First-principles data

When RuCo2NiSi8 (P4/mmm) is calculated with PET-OMat-S (machine-learned potential), the formation energy is -0.39 eV per atom.